AlB$_2$ [P6/mmm, No. 191] by r²SCAN (remark: not checked against measurements) -> areal ballistic conductance for transport normal to the (0001) plane 1.02 ×10¹⁵ S/m², areal ballistic conductance for transport normal to the (10-10) plane 0.744 ×10¹⁵ S/m², areal ballistic conductance for transport normal to the (11-20) plane 0.708 ×10¹⁵ S/m², areal ballistic conductance for transport normal to the (10-11) plane 0.823 ×10¹⁵ S/m², orientation-averaged ballistic conductance per unit area 0.819 ×10¹⁵ S/m²
CsCl-type IrAl by TASK (remark: not checked against measurements) -> areal ballistic conductance for transport normal to the (001) plane 0.320 ×10¹⁵ S/m², areal ballistic conductance for transport normal to the (110) plane 0.307 ×10¹⁵ S/m², areal ballistic conductance for transport normal to the (111) plane 0.308 ×10¹⁵ S/m², orientation-averaged ballistic conductance per unit area 0.310 ×10¹⁵ S/m²
AuGa [Pnma, No. 62], r2SCAN structure, axes b < a < c by HSE06 -> areal ballistic conductance for transport normal to the (111) plane 0.568 ×10¹⁵ S/m²
Pt$_5$AlP [P4/mmm, No. 123], r2SCAN structure by r2SCAN + SOC -> areal ballistic conductance for transport normal to the (001) plane 0.210 ×10¹⁵ S/m², areal ballistic conductance for transport normal to the (100) plane 0.159 ×10¹⁵ S/m², areal ballistic conductance for transport normal to the (110) plane 0.161 ×10¹⁵ S/m², areal ballistic conductance for transport normal to the (101) plane 0.175 ×10¹⁵ S/m², areal ballistic conductance for transport normal to the (111) plane 0.166 ×10¹⁵ S/m²
Ca$_2$Pd$_2$Ag [Immm, No. 71], r2SCAN structure, axes a < b < c by r2SCAN + SOC -> areal ballistic conductance for transport normal to the (001) plane 0.346 ×10¹⁵ S/m², areal ballistic conductance for transport normal to the (100) plane 0.438 ×10¹⁵ S/m², areal ballistic conductance for transport normal to the (010) plane 0.463 ×10¹⁵ S/m², areal ballistic conductance for transport normal to the (110) plane 0.459 ×10¹⁵ S/m², areal ballistic conductance for transport normal to the (101) plane 0.448 ×10¹⁵ S/m², areal ballistic conductance for transport normal to the (011) plane 0.439 ×10¹⁵ S/m²
Tl$_2$PdSe$_2$ [Pbam, No. 55], r2SCAN structure, axes c < a < b by r²SCAN (remark: without dispersion, so weakly bound layers or chains may lie too far apart; its Fermi surface is small, so slight doping could change this greatly; it has a gap, or nearly one, in some functional, so may be no metal) -> areal ballistic conductance for transport normal to the (001) plane 0.0103 ×10¹⁵ S/m², areal ballistic conductance for transport normal to the (100) plane 0.00717 ×10¹⁵ S/m², areal ballistic conductance for transport normal to the (010) plane 0.0118 ×10¹⁵ S/m², areal ballistic conductance for transport normal to the (110) plane 0.00873 ×10¹⁵ S/m², areal ballistic conductance for transport normal to the (101) plane 0.00964 ×10¹⁵ S/m², areal ballistic conductance for transport normal to the (011) plane 0.0106 ×10¹⁵ S/m²
Ni$_2$ZnGe [Fm-3m, No. 225], r2SCAN structure by HSE06 -> areal ballistic conductance for transport normal to the (001) plane 1.05 ×10¹⁵ S/m², areal ballistic conductance for transport normal to the (110) plane 1.03 ×10¹⁵ S/m², areal ballistic conductance for transport normal to the (111) plane 1.05 ×10¹⁵ S/m²
shandite Ni$_3$Pb$_2$S$_2$, r2SCAN structure by r²SCAN -> areal ballistic conductance for transport normal to the (0001) plane 0.195 ×10¹⁵ S/m², areal ballistic conductance for transport normal to the (10-10) plane 0.232 ×10¹⁵ S/m², areal ballistic conductance for transport normal to the (11-20) plane 0.230 ×10¹⁵ S/m², areal ballistic conductance for transport normal to the (10-11) plane 0.228 ×10¹⁵ S/m²
Rb$_2$LaNb$_2$O$_7$ [Cmcm, No. 63], r2SCAN structure, axes c < b < a by LAK -> areal ballistic conductance for transport normal to the (111) plane 0.189 ×10¹⁵ S/m²
LaTe$_2$ [Pma2, No. 28], r2SCAN structure, axes b < a < c by HSE06 (remark: without dispersion, so weakly bound layers or chains may lie too far apart; its Fermi surface is small, so slight doping could change this greatly) -> areal ballistic conductance for transport normal to the (111) plane 0.00763 ×10¹⁵ S/m²
Pd5In3 [Pbam], r2SCAN structure, axes c < a < b by r2SCAN + SOC -> areal ballistic conductance for transport normal to the (001) plane 0.498 ×10¹⁵ S/m², areal ballistic conductance for transport normal to the (100) plane 0.455 ×10¹⁵ S/m², areal ballistic conductance for transport normal to the (010) plane 0.450 ×10¹⁵ S/m², areal ballistic conductance for transport normal to the (110) plane 0.441 ×10¹⁵ S/m², areal ballistic conductance for transport normal to the (101) plane 0.480 ×10¹⁵ S/m², areal ballistic conductance for transport normal to the (011) plane 0.497 ×10¹⁵ S/m²
B2 RhBe by LAK (remark: not checked against measurements) -> areal ballistic conductance for transport normal to the (001) plane 1.31 ×10¹⁵ S/m², areal ballistic conductance for transport normal to the (110) plane 1.33 ×10¹⁵ S/m², areal ballistic conductance for transport normal to the (111) plane 1.35 ×10¹⁵ S/m², orientation-averaged ballistic conductance per unit area 1.33 ×10¹⁵ S/m²